DFT results

We ran DFT-r2SCAN on the 2p core orbital of scandium in Sc₆WO₁₂ (No. 148) (reference: scandium, in space group 194) and found that its binding energy from the valence band top is 398.44 eV, its binding energy shift is 0.14 eV, its initial state part of the shift is -2.41 eV and its screening part of the shift is 2.55 eV. When Tm2O3 (Ia-3) is calculated with DFT-HSE06, the electronic permittivity is 3.53, the refractive index is 1.88, the birefringence is 0.000, the reflectance below the gap is 0.093 and the electronic polarisability is 7.64 Å³ per formula unit. When Tm2O3 (Ia-3) is measured, the refractive index is 1.95. We ran DFT-r2SCAN on NdOF (No. 62) and found that its strongest infrared line is 432 cm-1, its strongest infrared line's intensity is 316 km/mol, its total infrared intensity is 1684 km/mol and its highest polar longitudinal frequency is 588 cm-1. We ran DFT-r2SCAN on RbH₃P₂O₆ (No. 2) and found that its mean phonon frequency (Rb) is 62 cm-1, its mean phonon frequency (H) is 1471 cm-1, its mean phonon frequency (P) is 584 cm-1 and its mean phonon frequency (O) is 480 cm-1.